Simulation summary

compound & symmetry & theory & hafnium 5d density of states at the Fermi energy per eV per hafnium atom & zirconium 4d density of states at the Fermi energy per eV per zirconium atom & nitrogen 2p density of states at the Fermi energy per eV per nitrogen atom \\
\hline
HfZr4N6 & Cmcm & r²SCAN & 0.17 & 0.47 & 0.089 \\